At the rev-vdW-DF2 level, Al(Me-amd)Cl2 adsorbed on Al/Cu-terminated θ-CuAl2(101) (Me-amd: N,N'-dimethylacetamidinate) (remark: some starts fell apart, so it may be short-lived) shows a Al-N bond length within the adsorbate of 1.93 Å and a longest Al-Cl bond length within the adsorbate of 2.31 Å.
At the r²SCAN+rVV10//rev-vdW-DF2 level, NiCl2(ad) → NiCl(ad) + Cl(ad) on Al/Ni-terminated NiAl(110) precovered with C2H5 at 5.3 × 10¹⁴ cm⁻² (0.94 nm² surface supercell) (remark: this method puts whole depositions too far uphill; the layer rearranges into a lower form than its reference; an adsorbed state may be short-lived; the layer has a lower arrangement that the search missed) shows a reaction energy (each species adsorbed separately) of -0.46 eV.
At the DFT-HSE06 level, a nitrogen interstitial defect next to hafnium-site tin in monoclinic HfO2 (charge 0, spin 1/2, about C1 symmetry, nucleus: O with 1 N at 1.32 Å and 2 Hf at 2.15 to 2.48 Å, part of the defect, 1.32 Å from the atom with the most spin) shows an isotropic ¹⁷O hyperfine coupling a of -36.1 MHz, an axial ¹⁷O hyperfine coupling b (A∥ = a + 2b) of -64.8 MHz, a quadrupole coupling eQVzz/h of ¹⁷O of -9.90 MHz, a field-gradient asymmetry η of 0.76, a net spin on the atom (in its Voronoi cell) of 0.361 electrons and a net s spin on the atom (in its PAW sphere) of 0.006 electrons.
At the DFT-r2SCAN level, a Ga atom (bonded to 4 O; 3.27 Å from the defect) at interstitial H (charge -1; as H on metal; nearest metals Ga at 1.5 Å, Ga at 1.9 Å, Ga at 2.8 Å, In at 3.0 Å and Ga at 3.1 Å) in a-InGaO (In:Ga = 1:2) (remark: not checked against measurements; a learned potential made the glass; usually not the lowest form at this charge; without the cell's charged background, about 0.2 eV higher per unit of positive charge; with the core hole its sign may differ) shows an initial-state Ga 1s binding-energy shift (relative to its element's mean in the defect-free film) of 0.11 eV and an initial-state Ga 1s binding-energy shift (relative to the same atom without the defect) of -0.02 eV.
According to LC-ωPBE-D3(BJ)/SMD//B3LYP-D4, the breaking of the germanium-germanium bond in GeH2(GeH3)-GeH3 (a molecular model of germanium) by the HF2⁻ ion in water (no added explicit water, 1 mol L⁻¹ etchant, direct reaction path bypassing any adduct) (remark: this method missed its lab check; with so few waters the barrier may be far off; ωB97M-V's barriers for Ge and SiGe are far above those from measured etch rates) has a Gibbs energy barrier at 25 °C (largest rise from the reactants or any minimum reached first) of 151.6 kJ/mol and a log10 of the Eyring rate per bond in s⁻¹ (25 °C, 1 mol/L of etchant) of -13.8.
At the ωB97M(2) with measured sublimation enthalpies and rev-vdW-DF2's formation energy of the solid level, the reaction 1/2 [ScI3]2(g) + 6 SiH2I2(g) → ScSi(s) + 5 SiHI3(g) + 7/2 H2(g) (remark: the same calculation in ωB97M-V missed its lab check) shows a reaction enthalpy at 298 K of 1.06 eV.
According to PBEsol (partly with r²SCAN force constants) + T-matrix and Boltzmann transport, interstitial Au in zinc-blende GeSi [F-43m] (ordered model, charge +1, no free-carrier scattering, 1e20 defects/cm³, 300 K, relaxation-time approximation) (remark: the same calculation in r2SCAN missed its lab check on dopants that give free carriers; may not be converged in the phonon mesh; the real, disordered material conducts heat much less well; rough, as an atom is too loosely held to be harmonic) has a phonon frequency (below which 50% of the heat is carried) of 2.0 THz and a phonon mean free path (below which 50% of the heat is carried) of 74 nm.
At the rev-vdW-DF2 level, a 2-atom Pt cluster on Si(100)-(2×1), with one H on each dimer atom (lowest form found, including any reaction with the surface) (remark: the same calculation in r2SCAN+rVV10 missed its lab check; an atom lies within the surface; the lowest form lies wholly beneath the top layer; another search's cluster is lower in this method; it reacts with the surface, and a lower structure may well be missing) shows a binding energy per atom against isolated adatoms (positive if bound) of 0.12 eV.
At the DFT-PBEsol level, the band of the symmetric Si-Cl stretch of Cl bonded to Si (mixed with the skeletal bend at Si bonded to two Cl, O and Si; the 3rd highest in wavenumber of 3 such; one mode per cell) at the reacting site before the step O-Si(SiCl3)Cl2* + H2O → O-Si(SiCl3)Cl(OH)* + HCl (earlier: Si2Cl6 binds at O-H and loses Cl as HCl; SiCl3 = trichlorosilyl) on amorphous InGaZnO4 with 6.9 OH per nm² (1.2 nm² cell) (remark: one small patch, and a learned potential made the glass) shows a mean length of the stretching bonds of 2.060 Å.
According to transition-state theory with Eckart tunneling on ωB97M-V//ωB97X-D3(BJ), the gas-phase ligand exchange IrCl3 + SiH(CH3)3 → IrHCl2 + SiCl(CH3)3 (remark: not checked against measurements; in ωB97M-V at 300 °C it's limited by collisions, so only an upper bound; overstated, as the saddle lies below the reactants; strong spin-orbit coupling is left out) has a log10 of the reaction probability per collision (100 °C, high-pressure limit) of 0.0, a log10 of the reaction probability per collision (200 °C, high-pressure limit) of 0.0, a log10 of the reaction probability per collision (300 °C, high-pressure limit) of 0.0 and a log10 of the reaction probability per collision (400 °C, high-pressure limit) of 0.0.
At the B3LYP-D4/C-PCM level, the first transition state in the aqueous cleavage of the Si-O bond of SiF3-OAl(OH)2(H2O) (a cluster model of a silicate of Al) by OH⁻ (3 further explicit waters, etchant at 1 mol/L, associative path; at this point: Si-O forms) shows a Si-O distance (bond to the leaving group) of 1.560 Å, a magnitude of the imaginary frequency of 70 cm-1, a Si-O distance (forming bond) of 2.599 Å and an angle between the forming bond and the bond to the leaving group of 83 degrees.
According to RPBE//rev-vdW-DF2, the splitting of surface-bound SiH3Cl into adsorbed SiH2Cl and one hydrogen adatom on the silicon-terminated (110) face of Mo3Si precovered with 8.9 chlorine atoms per square nanometer (1.35 nm² surface supercell) (remark: the saddle has no imaginary mode on a rigid slab; the layer rearranges into a higher form than its reference, and a lower one may exist; DFT didn't follow the whole path) has an activation barrier from the adsorbed reactant of 2.06 eV, a reverse activation barrier from the separately adsorbed products of 0.40 eV and an energy of the transition state relative to the gas-phase reactant of 2.14 eV.
At the HSE06 ΔSCF on r²SCAN+rVV10 geometries level, a C atom (bonded to 2 H, N and C; one of 3 alike) of intact adsorbed Zr(NEtMe)4 on clean m-ZrO2(-111) (surface coverage 0.75 nm⁻²) (remark: its lab check passed, but had no case like this) shows a core-level C 1s binding energy (from the vacuum level of the adsorbate-free surface, calibrated to one measured line) of 290.35 eV.
At the DFT-r2SCAN level, B at an Ti site in a-Ti35Al15N50 (average over sites) (remark: a learned potential made the glass) shows a Bader charge of B of 2.23 e, a Bader volume of B of 2.0 Å³, a magnetic moment of B of 0 μB and a distance from B to its nearest atom of 1.47 Å.
According to LC-ωPBE-D3(BJ)/SMD//B3LYP-D4, Sc-N bond breaking by H2O in the water-solvated ScF2(H2O)-NHSc(OH)2(H2O) cluster model of ScN (hydrolyzed in pure water, 3 more waters included explicitly) (remark: this method missed its lab check; the change with temperature is unreliable; the metal has fewer neighbors than in many solids, so may react far more easily than its film; the metal may hold too few waters; ωB97M-V's barriers on metals are below measured ones; forms with a further bridge, which can be much lower, were left out) has a log10 of the Eyring rate per bond in s⁻¹ (80 °C, in pure water) of 6.2 and a log10 of the Eyring rate per bond in s⁻¹ (160 °C, in pure water) of 7.5.
According to r²SCAN with a full core hole, an O atom (of a hydroxyl; neighbours Ga at 1.91 Å (which has 4 O), Ga at 1.98 Å (5 O), In at 2.50 Å (6 O); H at 0.983 Å; 0.98 Å from the defect) at interstitial H (charge +1; as a hydroxyl; nearest metals Ga at 2.4 Å, Ga at 2.5 Å, Ga at 2.8 Å, Ga at 2.8 Å and In at 3.2 Å) in amorphous In-Ga-Zn-O (In:Ga:Zn = 2:3:1) (broadened by 1 eV, energy scale aligned to the experimental peak of ZnO) (remark: such values missed their lab check; a learned potential made the glass) has an onset of the O K-edge absorption (where the cross-section reaches 0.25 Mb) of 534.59 eV, a centroid of the O K-edge absorption (over 528 to 548 eV) of 539.86 eV, a peak energy of the O K-edge absorption (1st of 2 peaks) of 537.3 eV and a peak energy of the O K-edge absorption (2nd of 2 peaks) of 540.2 eV.